DFT results

crystal, space group, theory, remark, result
intermetallic Ca2AgGa, "Amm2, no. 38", r2SCAN meta-GGA, -, mean Bader effective charge QB of Ca 1.33 e; mean Bader effective charge QB of Ag -1.37 e; mean Bader effective charge QB of Ga -1.30 e
intermetallic V5Fe6Ga, "Immm, no. 71", r²SCAN + SOC, -, magnetocrystalline anisotropy energy per unit volume 0.21 MJ/m³; MAE 0.018 meV per magnetic atom; μ₀H_a 1.1 T; magnetic hardness parameter κ 1.08; theoretical maximum energy product 46 kJ/m³; spin contribution to the magnetization 0.48 T
strontium cerium copper selenide Sr2CeCu2Se5, "C2/m, no. 12", r²SCAN + SOC, -, hole-band spin splitting 0.00 meV; valence-band linear Rashba/Dresselhaus spin-splitting coefficient 0.00 eV Å; conduction-band spin splitting Δc 0.00 meV; spin-splitting coefficient α for conduction electrons 0.00 eV Å
C22H18Cl4O4, "C2/m, no. 12", r2SCAN meta-GGA, -, r2SCAN Eg w/o SOC 0.40 eV
intermetallic La7Ir4Pd, "Cm, no. 8", r2SCAN meta-GGA, -, 5d-projected electron count per La site in the occupied bands 2.1; barycentre of the filled part of the La 5d band referenced to the Fermi energy -2.35 eV; 4f-projected electron count per La site in the occupied bands 0.2; barycentre of the filled part of the La 4f band referenced to the Fermi energy -2.19 eV; 5d-projected electron count per Ir site in the occupied bands 8.1; barycentre of the filled part of the Ir 5d band referenced to the Fermi energy -2.47 eV
barium gold fluoride BaAuF, "Cmcm, no. 63", r²SCAN+rVV10, elastically unstable, density ρ 8.19 g cm⁻³
intermetallic PdCu3Au3, "R-3, no. 148", r2SCAN meta-GGA, -, ΔHf -0.07 eV atom⁻¹
intermetallic Y4Au9Al13, "P-6m2, no. 187", r2SCAN meta-GGA, -, average atomic basin volume of yttrium from Bader analysis 16.3 Å^3; average atomic basin volume of gold from Bader analysis 34.3 Å^3; average atomic basin volume of aluminum from Bader analysis 8.5 Å^3
Sc2HfNiIr2Al3, Amm2, r2SCAN meta-GGA, -, 3d-projected electron count per Sc site in the occupied bands 1.8; barycentre of the filled part of the Sc 3d band referenced to the Fermi energy -2.42 eV; 5d-projected electron count per Hf site in the occupied bands 3.0; barycentre of the filled part of the Hf 5d band referenced to the Fermi energy -3.02 eV; 3d-projected electron count per Ni site in the occupied bands 8.9; barycentre of the filled part of the Ni 3d band referenced to the Fermi energy -2.26 eV
Nb4InB2P, "P-6m2, no. 187", r2SCAN meta-GGA, -, imaginary part of the interband dielectric function at 0.5 eV 52; imaginary part of the interband dielectric function at 0.75 eV 41; imaginary part of the interband dielectric function at 1 eV 32; imaginary part of the interband dielectric function at 1.25 eV 26; imaginary part of the interband dielectric function at 1.5 eV 24; imaginary part of the interband dielectric function at 2 eV 19
rubidium thallium bismuth oxide Rb2TlBiO4, "I-4, no. 82", r2SCAN meta-GGA, -, energy offset between the first and second valence bands 1.96 eV
C12H8MoN2O4Zn, "P21/m, no. 11", r²SCAN+rVV10, -, energy offset between the first and second valence bands 0.12 eV
copper zinc phosphide Cu5ZnP, "P4/mmm, no. 123", r2SCAN meta-GGA, -, real part of the dielectric function at 633 nm -10; ε″(633 nm) 11
calcium magnesium iridium germanide Ca2MgIr4Ge3, "P-4m2, no. 115", r2SCAN meta-GGA, -, calcium electric field gradient (Vzz) 1.05 ×10²¹ V/m²; quadrupole asymmetry parameter for calcium 0.15; magnitude of e²qQ/h at the Ca site 1.03 MHz; highest nuclear quadrupole resonance frequency of calcium 0.221 MHz; magnesium electric field gradient (Vzz) 0.07 ×10²¹ V/m²; quadrupole asymmetry parameter for magnesium 0.00
intermetallic BaCa2YPt, "P4/mmm, no. 123", r2SCAN meta-GGA, -, ΔHf -0.48 eV atom⁻¹
intermetallic Mg2Ru2Sn, "P4/mbm, no. 127", r2SCAN meta-GGA, -, Ru magnetic moment 0.31 μB
intermetallic MgAuBi, "F-43m, no. 216", r²SCAN+rVV10, -, minimum Au–Bi interatomic distance 2.86 Å; minimum Mg–Au interatomic distance 2.86 Å
intermetallic PtCu2Al6, "Immm, no. 71", r2SCAN meta-GGA, -, volume-normalised absorption cross-section of a small spherical particle in water over 400–700 nm 23 μm²/μm³; volume-normalised absorption cross-section of a small spherical particle in water over 700–1350 nm 1.7 μm²/μm³
strontium lanthanum platinum arsenide SrLaPt2As2, "P-3m1, no. 164", r2SCAN meta-GGA, -, R at λ = 450 nm 31 %; R at λ = 550 nm 36 %; R at λ = 633 nm 43 %; R at λ = 650 nm 44 %
vanadium tungsten silicide VW2Si6, "C222, no. 21", r2SCAN meta-GGA, "metallic, and in good metals electrons carry most of the heat", Wiedemann–Franz estimate of κe at T = 300 K 23 W/(m K); B/G ratio 1.27; longitudinal sound velocity vL 7.39 km s⁻¹; S-wave velocity VS 4.58 km s⁻¹; average sound velocity 5.05 km s⁻¹; Debye temp. 638 K; minimum lattice thermal conductivity κ_min 1.7 W/(m K)
Zn3SbI3, "Pm, no. 6", r²SCAN+rVV10, -, "m*h,b 0.12 mₑ; hole effective mass mh* at 15° to the [101] axis 1.8 mₑ; hole effective mass mh* at 12° to the [10−1] axis 1.9 mₑ"
calcium cobalt oxide Ca2Co3O8, "P-1, no. 2", r²SCAN+U, -, elastic stiffness C24 7.2 GPa; elastic stiffness C25 14.1 GPa; elastic stiffness C26 1.8 GPa; elastic stiffness C34 9.7 GPa; elastic stiffness C35 7.8 GPa; elastic stiffness C36 -4.6 GPa
K2HoNpO6, Fm-3m, r2SCAN meta-GGA, -, gap to the next-higher conduction band 0.80 eV; effective hole mass 2.5 mₑ; DOS effective mass m*_DOS (holes) 24 mₑ; effective DOS Nv (T = 300 K) 2.9e+21 per cm³; energy offset between the first and second valence bands 0.00 eV
RaGa2Sb2O7, R32, r2SCAN meta-GGA, -, effective hole mass parallel to the ab plane 3.6 mₑ; hole eff. mass (c direction) 0.94 mₑ
HfZr3C2S2, P3m1, r2SCAN meta-GGA, -, electronic density of states N(EF) with SO coupling 0.17 per eV per atom; cohesive energy per atom with spin-orbit coupling (SOC) 7.02 eV atom⁻¹
K3TiS3, C2/m, r²SCAN+rVV10, -, calculated direct band gap 0.81 eV
Ba2HoCu3O6, P4/mmm, r²SCAN+U, -, total magnetic moment without the 4f contribution 0.00 μB per formula unit
intermetallic Rh3Ir3Pt, "R-3, no. 148", r2SCAN meta-GGA, -, volume-normalised absorption cross-section of a small spherical particle in water over 400–700 nm 6.7 μm²/μm³; volume-normalised absorption cross-section of a small spherical particle in water over 700–1350 nm 1.6 μm²/μm³
calcium manganese tantalum nitride CaMnTa2N4, "Cmcm, no. 63", r2SCAN meta-GGA, -, ΔHf -1.14 eV atom⁻¹
tetragonal SrC2, I4/mmm, r2SCAN meta-GGA, -, dE_g/dP -66.0 meV/GPa; calculated volume deformation potential of the band gap aV 3.36 eV; calculated direct-gap volume deformation potential aV 2.25 eV; bulk modulus (K) 50.8 GPa
Ba6Pd3Au, P21/m, r2SCAN meta-GGA, -, calculated energy band gap 0.00 eV
Li2ZnSiTe4, I-4, r²SCAN+rVV10, -, calculated spin-orbit-corrected direct band-gap energy 2.11 eV